Calculations on an intermediate formed when MoO₂Br₂ undergoes gas-phase ligand exchange with TiCl₄ to yield MoO₂BrCl and TiBrCl₃ (singlet state, old and new bonds both present) with ωB97X-D3(BJ) yield a Ti-Br distance (bond that the reaction forms) of 2.57 Å and a Ti-Br Mayer bond order (bond that the reaction forms) of 0.64.